DFT results

Task: estimate the LAK on r²SCAN geometries result for an In atom (with a share of the trapped electrons; neighbours O at 2.14, 2.21, 2.24 and 2.36 Å; nearest metal Ga at 2.80 Å; 1.82 Å from the defect) at an O vacancy (charge 0; the missing O was bonded to 1 In, 1 Ga and 1 Zn; nearest metals Ga at 1.6 Å, In at 1.8 Å, Zn at 1.9 Å, Zn at 3.1 Å and Zn at 3.1 Å) in low-density non-crystalline InGaZnO4 (mass density 5.53 g/cm³) (remark: such values missed their lab check, which had only other elements; a learned potential made the glass; includes a lasting rearrangement of the glass).
Answer: ¹¹⁵In NQCC (C_Q) -205 MHz and electric field gradient asymmetry parameter 0.40